Calculated properties

Q: What does HSE06+D3(BJ) give for C16H12O2Se9 (P-1) (on the lattice of C16H12O2S9)?
A: The calculated band-gap energy is 1.73 eV.

Q: What does hybrid DFT (HSE06) give for K2TiBr4I2 (No. 12) (pressurized to 3 GPa)?
A: The calculated band-gap energy is 2.15 eV.

Q: What does r²SCAN+D3(BJ) give for C2Cl4N3P (No. 63) (+0.5% (001) biaxial strain)?
A: The calculated band-gap energy is 3.99 eV.

Q: What does hybrid DFT (HSE06) give for PbHgSe2 (No. 38) (pressurized to 1 GPa)?
A: The calculated band-gap energy is 0.00 eV.

Task: estimate the vdW-DF-C09 result for Li2MoSe4 (No. 227).
Answer: calculated band-gap energy 0.42 eV

Task: estimate the MS-B86bl result for Au3BiS4 (No. 12).
Answer: calculated band-gap energy 0.00 eV

Q: What does M05-2X give for InGaV2O8 (No. 2)?
A: The calculated band-gap energy is 6.71 eV.

Q: What does r²SCAN0 give for ZrSi2O6 (No. 21) (pressurized to 5 GPa)?
A: The calculated band-gap energy is 7.76 eV.

Task: estimate the QSGW result for TlNbF8 (Amm2).
Answer: calculated band-gap energy 5.84 eV

Q: What does hybrid DFT (HSE06) give for Sr2ZrPt3Sb4 (No. 115) (-2.4% (001) biaxial strain)?
A: The calculated band-gap energy is 0.00 eV.

Q: What does N12 give for Ti4Ni2Si3Ge (Amm2)?
A: The calculated band-gap energy is 0.00 eV.

Q: What does hybrid DFT (HSE06) give for V2InO6 (No. 12) (+0.75% (001) biaxial strain)?
A: The calculated band-gap energy is 0.00 eV.

Task: estimate the DFT (LDA) result for Nb2Ir2GaBi (No. 122).
Answer: calculated band-gap energy 0.37 eV

Q: What does hybrid DFT (HSE06) give for In3Al2PSb4 (C2) (+1.5% biaxial strain in the (001) plane)?
A: The calculated band-gap energy is 0.94 eV.

Q: What does DFT (r2SCAN) give for UCoP2 (No. 129) (under uniaxial strain of +3% in the [001] direction)?
A: The calculated band-gap energy is 0.00 eV.

Task: estimate the hybrid DFT (HSE06) result for MoWSi4 (No. 129) (+1% (001) biaxial strain).
Answer: calculated band-gap energy 0.00 eV

Q: What does HISS give for Mn4FePtNi4 (No. 99) (-0.8% (001) biaxial strain)?
A: The calculated band-gap energy is 0.00 eV.

Q: What does hybrid DFT (HSE06) give for CdZr3Se (Cmcm)?
A: The calculated band-gap energy is 0.00 eV.

Q: What does HSEsol give for Pb2BiTaO6 (Pmm2)?
A: The calculated band-gap energy is 2.25 eV.

Q: What does DFT (r2SCAN) give for caesium lithium tungstate (CsLiWO4) (No. 82)?
A: The calculated band-gap energy is 5.43 eV.

Task: estimate the hybrid DFT (HSE06) result for Hg2Pb2SnSe5 (I4/mmm) (at 4 GPa).
Answer: calculated band-gap energy 0.00 eV

Task: estimate the PBEsol+U result for BaHfSn2O6 (No. 99).
Answer: calculated band-gap energy 2.29 eV

Q: What does DFT (PBEsol) give for TiPdGe (No. 62) (pressurized to 10 GPa)?
A: The calculated band-gap energy is 0.00 eV.

Q: What does DSH give for Fr2NiF6 (No. 225) (-0.75% (001) biaxial strain)?
A: The calculated band-gap energy is 8.14 eV.